La₂PtCu₃Ge₄ (space group P4̄m2)
functional: r²SCAN
N(EF) with SOC: 0.33 per eV per atom

Rh2Bi3 (space group P63/mmc)
functional: r²SCAN
N(EF) with SOC: 0.49 per eV per atom

Nb2Rh3Ir3 (space group Pmmm)
functional: r²SCAN
N(EF) with SOC: 0.39 per eV per atom
binding energy per atom relative to free atoms (SOC included): 6.58 eV/atom

Hf₁₀MnSb₅ (space group I422)
functional: r²SCAN
N(EF) with SOC: 0.65 per eV per atom

Cu₂Ag₃Au₈ (space group P2/m)
functional: r²SCAN
N(EF) with SOC: 0.27 per eV per atom

Pd₉Au₂Zn (space group P4/mmm)
functional: r²SCAN
N(EF) with SOC: 1.11 per eV per atom

BiGe₂Te₄ (space group Cmcm)
functional: r²SCAN+rVV10
N(EF) with SOC: 0.61 per eV per atom

Cu₂OI (space group I4̄2d)
functional: r²SCAN
N(EF) with SOC: 0.49 per eV per atom

Y₃PdAu₂ (space group P4/mmm)
functional: r²SCAN
N(EF) with SOC: 0.65 per eV per atom

IrPd₈ (space group I4/mmm)
functional: r²SCAN
N(EF) with SOC: 1.40 per eV per atom

YPdPtZn (space group R3m)
functional: r²SCAN
N(EF) with SOC: 0.42 per eV per atom

EuSn₂P₂ (space group R3̄m)
functional: r²SCAN+rVV10
N(EF) with SOC: 0.15 per eV per atom

WCo7 (space group Fm-3m)
functional: r²SCAN
N(EF) with SOC: 0.91 per eV per atom
binding energy per atom relative to free atoms (SOC included): 4.82 eV/atom

Ba₃Ag₂PuO₉ (space group P3̄m1)
functional: r²SCAN
N(EF) with SOC: 0.15 per eV per atom

NiPt₅Cu₆ (space group Immm)
functional: r²SCAN
N(EF) with SOC: 0.73 per eV per atom
binding energy per atom relative to free atoms (SOC included): 4.58 eV/atom

Mg₆RhPt (space group I4/mmm)
functional: r²SCAN
N(EF) with SOC: 0.33 per eV per atom
binding energy per atom relative to free atoms (SOC included): 2.98 eV/atom

Au₂ZrGe (space group P4/mmm)
functional: r²SCAN
N(EF) with SOC: 0.28 per eV per atom

Hf2Zn2Al (space group P4/mbm)
functional: r²SCAN
N(EF) with SOC: 0.46 per eV per atom
binding energy per atom relative to free atoms (SOC included): 4.05 eV/atom

Ta4CoSi (space group I422)
functional: r²SCAN
N(EF) with SOC: 0.80 per eV per atom
binding energy per atom relative to free atoms (SOC included): 7.00 eV/atom

Y₃SnSe₂ (space group Immm)
functional: r²SCAN+rVV10
N(EF) with SOC: 0.30 per eV per atom

HgAs₂ (space group C2/m)
functional: r²SCAN+rVV10
N(EF) with SOC: 0.11 per eV per atom

PdPt₇Bi₂As₂ (space group I4/mmm)
functional: r²SCAN
N(EF) with SOC: 0.54 per eV per atom

Ni₅Pt₇ (space group C2/m)
functional: r²SCAN
N(EF) with SOC: 1.02 per eV per atom
binding energy per atom relative to free atoms (SOC included): 4.98 eV/atom

BaAu2SnBi (space group I-4m2)
functional: r²SCAN+rVV10
N(EF) with SOC: 0.39 per eV per atom

MgNiCuSn (space group F-43m)
functional: r²SCAN
N(EF) with SOC: 0.28 per eV per atom

Sc₂PtSi (space group P2₁/m)
functional: r²SCAN
N(EF) with SOC: 0.20 per eV per atom
binding energy per atom relative to free atoms (SOC included): 5.55 eV/atom

La₃RhSn (space group Pnma)
functional: r²SCAN
N(EF) with SOC: 0.74 per eV per atom

YbCr₂Al₂₀ (space group Fd3̄m)
functional: r²SCAN
N(EF) with SOC: 0.39 per eV per atom

TiCuSn2 (space group P4/nmm)
functional: r²SCAN
N(EF) with SOC: 0.66 per eV per atom

HfZrPd2Cu2In2 (space group P-4m2)
functional: r²SCAN
N(EF) with SOC: 0.36 per eV per atom

YHfAl₄ (space group F4̄3m)
functional: r²SCAN
N(EF) with SOC: 0.27 per eV per atom
binding energy per atom relative to free atoms (SOC included): 4.58 eV/atom

MoMn4Ir (space group F-43m)
functional: r²SCAN
N(EF) with SOC: 0.75 per eV per atom